Calculated properties

* Sb9Te [R-3m]: r2SCAN+D4 E_f 0.0 eV per atom